- amorphous phase of HfSiO₄, one Kr atom, bottleneck geometry for a single cell: centre to nearest atom of the empty glass 1.86 Å, ring composition 1 Hf, 5 Si and 6 O, shortest guest–glass separation Kr···O 2.58 Å: rev-vdW-DF2 on r²SCAN+rVV10 geometries (remark: not checked against measurements; a learned potential made the glass) gas permeation barrier, taken as the maximum insertion energy along the easiest path through the glass with respect to the free gas 3.03 eV, activation energy for diffusion, from the most stable site to the top of the easiest path through the glass 2.73 eV
- gas-phase reaction AsH2(SH) → AsH2 + SH: a collision-limit estimate on ωB97M-V//PBE0-D3(BJ) (remark: not checked against measurements) log10 of the upper-bound first-order rate constant (s⁻¹) in the high-pressure limit at 200 °C -10.6, log10 of the upper-bound first-order rate constant (s⁻¹) in the high-pressure limit at 300 °C -5.7, log10 of the upper-bound first-order rate constant (s⁻¹) in the high-pressure limit at 400 °C -2.4
- perovskite-type SrTiO₃ co-doped on the Ti sublattice with 1 Y and 1 Nb per 4 formula units, minimum-energy configuration among those sampled, fully optimized, P1 symmetry, a ≤ b ≤ c in pseudocubic notation, monodomain, clamped-cell response at 0 K: DFT-PBEsol (remark: the same calculation in r2SCAN+rVV10 missed its lab check; the cell is polar, so this may be a frozen ferroelectric's response; omits the quantum motion that keeps real SrTiO3 non-polar) Tr(ε_static)/3 40.5, total (electronic + ionic) dielectric constant along a 37.6, b-axis static dielectric constant 36.2, static dielectric tensor component εcc 47.6
- the reaction HN(CH3)2* → N(CH3)2* + H* on Si-terminated C49-TiSi2(021) (axes a < c < b): r²SCAN+rVV10//rev-vdW-DF2 (remark: not checked against measurements) ΔEr (each adsorbed species calculated separately) -0.57 eV
- a-InGaZnO (In:Ga:Zn = 3:2:1), Zn atom (neighbours O at 1.89, 1.96, 1.99 and 2.02 Å; nearest metal In at 2.98 Å), melt-quench model no. 2, without defects: r²SCAN ΔSCF (remark: not checked against measurements; a learned potential made the glass) XPS chemical shift ΔEb of the Zn 2p level relative to its mean in the defect-free film -0.28 eV
- gaseous TiH2Cl, name: chlorodihydridotitanium: binary-encounter-Bethe (BEB) theory on Hartree-Fock orbitals with an ωB97M-V threshold (remark: not checked against measurements; Hartree-Fock's electronic state may differ from DFT's) electron-impact ionisation rate coefficient for Maxwellian electrons at kT = 2 eV 3.1e-16 m³/s, electron-impact ionisation rate coefficient for Maxwellian electrons at kT = 3 eV 2.3e-15 m³/s, electron-impact ionisation rate coefficient for Maxwellian electrons at kT = 5 eV 1.4e-14 m³/s, electron-impact ionisation rate coefficient for Maxwellian electrons at kT = 10 eV 6.4e-14 m³/s
- surface reaction C₆H₆(ads) + O(ads) → cyclo[CCHCHCHCHCH](ads) + OH(ads) on Ir(111): rev-vdW-DF2 (remark: this method missed its lab check) E_act vs. separately adsorbed reactants 1.83 eV
- pristine Mo(110), Mo atom (bonded to 2 O and 2 Cl, and to 2 Mo of the surface) of intact adsorbed MoO2Cl2, surface coverage 0.89 nm⁻²: r²SCAN ΔSCF on r²SCAN+rVV10 geometries (remark: its lab check passed, but had no case like this; partly dissociated, with a bond stretched by over 18%; at best metastable, as a reacted form is lower; less sure for a transition metal in a compound) binding energy of the Mo 3d5/2 photoemission line (zero at the Fermi level, calibrated using one measured line) 228.10 eV, binding energy offset of the molybdenum 3d5/2 photoemission peak from the substrate's own peak 0.20 eV, Mo 3d5/2 CLS in the initial-state approximation, relative to the substrate peak 0.47 eV, ΔBE_final(Mo 3d5/2) vs. substrate peak -0.27 eV
- aminated m-HfO₂(001) with 3.8 bridging NH₂/nm² and 3.8 bridging OH/nm², surface N atom (bonded to H and 2 Hf, and to Hf of the adsorbate; 0.1 Å below the adsorbate-free surface's top heavy atom) beside the adsorbed product of the step N-H* + HfCl4 → N-HfCl3* + HCl, surface coverage 0.95 nm⁻²: PBEsol ΔSCF on r²SCAN+rVV10 geometries (remark: its lab check passed, but had no case like this; the surface is metastable, as it has a lower form; the product may have lower forms) N 1s XPS binding energy referred to the vacuum level of the surface before adsorption and calibrated to a single measured peak 401.02 eV
- gaseous ZrFCl3, name: trichlorofluorozirconium: PBE0-D3(BJ)//ωB97X-D3(BJ) (remark: not checked against measurements) IE_ad 11.18 eV, VEA 0.73 eV, adiabatic electron affinity EA_ad 1.36 eV, vertical photodetachment energy of the anion 2.20 eV
- Ag, cell and coordinates from the r²SCAN meta-GGA: r²SCAN + SOC + Boltzmann transport with a constant mean free path (remark: not checked against measurements) three-axis average of the transverse orbital MR at a field-mean free path product of 100 T nm 0.042 %, three-axis average of the transverse orbital MR at a field-mean free path product of 1000 T nm 2.2 %, orbital LMR at B × MFP = 100 T nm (mean of three axes) 0.082 %, orbital LMR at B × MFP = 1000 T nm (mean of three axes) 4.2 %
- 4H-SiC(0001̄):H, reaction H* + H* → H2(g) (recombinative desorption) at two neighbouring top atoms (C-H and C-H), surface supercell of 0.98 nm²: transition-state theory on RPBE//r²SCAN+rVV10 (remark: r2SCAN+rVV10 missed its lab check on barriers; a spin crossing wasn't calculated) log10 k (k in s⁻¹) at 1100 °C -0.9, log10 k (k in s⁻¹) at 1350 °C 1.5, log10 k (k in s⁻¹) at 1600 °C 3.2
- gaseous WO(OH)2, name: dihydroxooxotungsten: ωB97M-V//ωB97X-D3(BJ) energy of the relaxed cation relative to the cation at the neutral geometry -0.16 eV, energy of the relaxed anion relative to the anion at the neutral geometry -0.68 eV
- monoclinic Al₈Mo₃ [#12], Cᵢ defect, unit cell angle β = 101°: PBEsol + defect scattering theory (remark: not checked against measurements; only the initial slope, as a whole at.% may add far less; may not be converged with the cell's size) isotropic average of the dilute-limit defect resistivity per at.% 3560 μΩ cm per at.%
- atomic carbon adsorbed on rhodium (111) with oxygen preadsorbed at 6.0 atoms/nm², A = 1.01 nm²: r²SCAN+rVV10//rev-vdW-DF2 (remark: the same calculation in rev-vdW-DF2 missed its lab check on clean surfaces; the slab's lower magnetic state isn't used) reaction energy of formation from gaseous CH₄ and gaseous H₂ 1.75 eV, adsorption energy relative to that on the clean surface (positive = destabilized) 0.35 eV
- bare W(110) surface, reaction CF3COOH → C2OF3* + O* + H* (in which further bonds part too), surface cell area 1.13 nm², p = 10 Pa: transition-state theory on optB88-vdW//r²SCAN+rVV10 (remark: r2SCAN+rVV10 missed its lab check on sticking probabilities) Arrhenius activation energy Ea with the adsorbed state as initial state, T = 250 °C 0.50 eV, log10[k(250 °C)/s⁻¹] for the adsorbed precursor state reacting 8.5, log10 of the reaction probability at 250 °C 0.0
- amorphous phase of Ta₂O₅, one Ar atom: r²SCAN on r²SCAN+rVV10 geometries (remark: not checked against measurements; a learned potential made the glass; in some cells one of the path's saddles is unconfirmed, so the barrier may be too low) 5-cell median of the bottleneck energy on the easiest permeation path through the glass, relative to the permeant in vacuum 3.56 eV, median diffusion barrier over 5 cells (highest point on the lowest-barrier path through the glass, relative to the lowest-energy site) 3.07 eV
- a-InGaZnO (In:Ga:Zn = 5:1:6), In atom (bonded to 5 O at 2.07 to 2.19 Å), melt-quench model no. 3, without defects: HSE06 on r²SCAN geometries (remark: such values missed their lab check, which had only other elements; a learned potential made the glass) nuclear quadrupole interaction constant C_Q(¹¹⁵In) 164 MHz
- Si dangling bond (backed by two Si and one O) with B in place of the Si near the interface of HfO2 on Si(001), 0.6 Å deep in Si, interface 2, bottom Si(001)/HfO₂ interface: DFT-r2SCAN (remark: one site in one model; shallow levels aren't counted) stable charge q for EV ≤ EF ≤ EC of Si 0.00 e
- MgO, P_O defect, charge +2, spin 1/2, about C2 symmetry, nucleus: O with 6 Mg at 2.07 to 2.14 Å, 3.24 Å from the atom with the most spin, mean of 2 alike: r²SCAN on HSE06 geometries (remark: this charge is never the stable one) ¹⁷O nuclear quadrupole coupling e²Qq/h 0.52 MHz, atomic spin population (Voronoi partitioning) 0.015 electrons
- aqueous Si-Si bond oxidation reaction SiH₂(OH)-SiH₂F + H₂O₂ (cluster model of silicon), reactants plus 3 explicit H2O, etchant conc. 1 M, multistep oxidative route: PBE0-D3(BJ)/SMD//B3LYP-D4 (remark: this method missed its lab check) ΔG of the reactant complex vs. separated reactants (25 °C) 16.0 kJ/mol, intermediate Gibbs free energy w.r.t. reactants at infinite separation (unbroken bond, 25 °C) 25.8 kJ/mol, Gibbs free energy of TS2 (Si–O bond formation, Si–Si and O–O bond cleavage, 2 H transfers) relative to the separated reactants at 25 °C 51.7 kJ/mol, free energy of the product complex with respect to the isolated reactants at 25 °C -535.4 kJ/mol
- (0001) surface of β-Si₃N₄ with NH₂ and NH coverages of 6.0 and 6.0 nm⁻², N atom (in ClH7HfN3Si; bonded to 2 H and Hf; accepting an H bond from N) of the adsorbed product of the step Hf-N-H* + SiH2Cl2 → Hf-N-SiH2Cl* + HCl (earlier: HfCl4 binds at N-H and loses Cl as HCl, then NH3 replaces the grafted group's Cl with NH2, releasing HCl (three times)), surface coverage 0.67 nm⁻²: r²SCAN on r²SCAN+rVV10 geometries (remark: the product may have lower forms) net Bader charge of the nitrogen atom in the ground state -1.38 e, atoms-in-molecules (AIM) charge on N with the core vacancy present and its charge counted -1.25 e, gain in QTAIM electron population of the adsorbate due to the core hole (exaggerates the charge transfer) 0.19
- orthorhombic Ni₃Sn [#59], in the setting with a < b: RPBE (remark: not checked against measurements) ρ₀λ product along a (constant mean free path approximation) 9.08 ×10⁻¹⁶ Ω m², product of bulk resistivity and electron mean free path for current along b, with constant mean free path 13.4 ×10⁻¹⁶ Ω m², ρλ along the c axis at constant λ 10.1 ×10⁻¹⁶ Ω m², direction-averaged ρ₀λ product (constant mean free path approximation) 10.6 ×10⁻¹⁶ Ω m²
- gaseous BH2(NH2), name: aminoborane: r²SCAN-D4//ωB97X-D3(BJ) (remark: not checked against measurements) IE_ad 10.18 eV